rev-vdW-DF2 run on alpha-cristobalite SiO2 (101) surface carrying 4.9 × 10¹⁴ single silanols/cm², band of the Si-O stretch of O bonded to Si and Y (the higher in wavenumber of 2 such; one mode per cell) at the reacting site before the step Y-O-H* + HfCl4 → Y-O-HfCl3* + HCl (earlier: YCp3 binds at O-H and loses Cp as CpH, then H2O replaces the grafted group's Cp with OH, releasing CpH (twice)), simulation cell of 1.6 nm² (remark: such values missed their lab check in r2SCAN+rVV10; one OH had gained or lost an atom beforehand, which the equation doesn't show) finished: harmonic wavenumber = 1057 cm-1